First-principles data

crystal; symmetry; method; result
ordered Hf0.5Zr0.5Se3; Pm; r²SCAN+rVV10; "monolayer thickness between outermost atomic centers 6.18 Å; interlayer spacing in the crystal 9.40 Å; closest atomic contact between neighboring layers 3.88 Å"
LuSeI; Pmmn; r²SCAN+rVV10; "monolayer thickness between outermost atomic centers 6.51 Å; interlayer spacing in the crystal 8.80 Å; closest atomic contact between neighboring layers 4.17 Å"
tantalum tungsten telluride TaWTe4; Pmn21; r²SCAN+rVV10; "monolayer thickness between outermost atomic centers 4.27 Å; interlayer spacing in the crystal 6.82 Å; closest atomic contact between neighboring layers 3.77 Å"
lanthanum carbide La2C; R-3m; r²SCAN+rVV10; "monolayer thickness between outermost atomic centers 2.88 Å; monolayer strain on release from the crystal -1.1 %; interlayer spacing in the crystal 6.92 Å; closest atomic contact between neighboring layers 4.56 Å"
InAsSe; Pnma; r²SCAN+rVV10; "monolayer thickness between outermost atomic centers 3.49 Å; interlayer spacing in the crystal 5.50 Å; closest atomic contact between neighboring layers 3.58 Å"
lanthanum yttrium selenide La3Y2Se6; R-3m; r²SCAN+rVV10; "monolayer thickness between outermost atomic centers 17.21 Å; monolayer strain on release from the crystal 0.0 %; interlayer spacing in the crystal 20.36 Å; closest atomic contact between neighboring layers 3.98 Å"
GeAsSe; Pnna; r²SCAN+rVV10; "monolayer thickness between outermost atomic centers 3.38 Å; interlayer spacing in the crystal 5.95 Å; closest atomic contact between neighboring layers 3.65 Å"
barium sulfide Ba3S2; R-3m; r²SCAN+rVV10; "monolayer thickness between outermost atomic centers 7.33 Å; monolayer strain on release from the crystal -0.7 %; interlayer spacing in the crystal 11.49 Å; closest atomic contact between neighboring layers 4.93 Å"
strontium lanthanum nitride Sr2LaN2; R-3m; r²SCAN+rVV10; "monolayer thickness between outermost atomic centers 5.79 Å; monolayer strain on release from the crystal 0.0 %; interlayer spacing in the crystal 10.02 Å; closest atomic contact between neighboring layers 4.77 Å"
C8H6CuN3; P21/c; r²SCAN+rVV10; "monolayer thickness between outermost atomic centers 9.17 Å; interlayer spacing in the crystal 6.29 Å; closest atomic contact between neighboring layers 2.53 Å"
Ta2PdSe4S2; C2/m; r²SCAN+rVV10; "monolayer thickness between outermost atomic centers 3.98 Å; interlayer spacing in the crystal 6.17 Å; closest atomic contact between neighboring layers 3.53 Å"
MoNBr3; P-1; r²SCAN+rVV10; "monolayer thickness between outermost atomic centers 6.33 Å; interlayer spacing in the crystal 7.18 Å; closest atomic contact between neighboring layers 3.48 Å"
lanthanum arsenide La4As3; R-3m; r²SCAN+rVV10; "monolayer thickness between outermost atomic centers 10.46 Å; interlayer spacing in the crystal 13.89 Å; closest atomic contact between neighboring layers 4.24 Å"
Ta2PTe2; R-3m; r²SCAN+rVV10; "monolayer thickness between outermost atomic centers 6.26 Å; monolayer strain on release from the crystal 0.0 %; interlayer spacing in the crystal 9.80 Å; closest atomic contact between neighboring layers 4.13 Å"
cerium(IV) bromide (CeBr4); C2/m; r²SCAN+rVV10; "monolayer thickness between outermost atomic centers 5.01 Å; interlayer spacing in the crystal 6.92 Å; closest atomic contact between neighboring layers 3.74 Å"
niobium(IV) sulfide (NbS2); R-3m; r²SCAN+rVV10; "monolayer thickness between outermost atomic centers 3.05 Å; monolayer strain on release from the crystal 0.2 %; interlayer spacing in the crystal 6.08 Å; closest atomic contact between neighboring layers 3.59 Å"